Q: What does r²SCAN give for the Cu_{Ni} defect in BaCo3NiO8 (space group R-3m, no. 166) (on 1 of 4 sublattice sites)?
A: The largest spin moment on one atom is 0.978 μB.

Task: estimate the vdW-DF-cx result for the Br_{Se} defect in Cs2Pt3Se4 (space group Fmmm, no. 69) (on 1 of 16 sublattice sites) (remark: doubtful: it includes the strain energy of another functional's geometry).
Answer: substitution energy 1.0 eV

Task: estimate the rVV10 result for an ultrathin sheet of MoVTe4 (space group Cm, no. 8) (1-layer) (remark: doubtful).
Answer: density of states within about 0.2 eV of the Fermi level 0.485 states/eV per atom

Q: What does PET-OMAD-S (machine-learned potential) give for the P_{S} defect in ordered Mg0.25Zn0.75S0.25Te0.75 (space group Amm2, no. 38) (on 1 of 4 sublattice sites)?
A: The substitution energy is 1.1 eV.

Q: What does HISS give for ordered Sc2In0.5Ga0.5N(11-20) surface (space group P-6m2, no. 187) (8.0-Å-thick slab)?
A: The calculated band gap is 0.0 eV.

Q: What does GGA-PBEsol give for a neutral Cu-on-Au antisite (next to 1 Cu, 4 In and 3 Sn) in Au2CuIn2Sn (space group R3m) (24-atom cell)?
A: The mean outward shift of the defect site's first shell of neighbours is -0.106 Å and the largest shift of a host atom is 0.194 Å.

Q: What does HSE give for the (100) surface of Cs2TlVSe4 (space group I-42m) (8.4 Å film)?
A: The electron affinity is 3.3 eV.

Task: estimate the SevenNet-0 (machine-learned potential) result for Fe8Co (space group I4/mmm, no. 139).
Answer: elastic constant C11 103.0 GPa, elastic constant C12 104.3 GPa, elastic constant C13 62.90 GPa, elastic constant C33 74.42 GPa and elastic constant C44 97.58 GPa

Task: estimate the r2SCAN+SOC result for the La_{Ba} defect (next to 3 O) in Ba6IrO2 (space group C2/m, no. 12) (on 1 of 18 sublattice sites) (remark: doubtful: it includes the strain energy of another functional's geometry).
Answer: substitution energy -0.7 eV

Q: What does LDA give for AuCuSi(1 1 0) surface (space group F-43m, no. 216) (6.1-Å-thick slab)?
A: The density of states within about 0.2 eV of the Fermi level is 0.420 states/eV per atom.

Q: What does GGA-PBEsol give for Ta2WB6 (space group R-3m)?
A: The bulk modulus is 318 GPa.

Q: What does GW (G0W0@r2SCAN) give for the V_{Zn}⁰ defect in CsKZnSn (space group Ama2, no. 40) (32 atoms/cell)?
A: The calculated widest gap near the Fermi level is 0.545 eV and the calculated gap between filled and empty levels is 0.545 eV.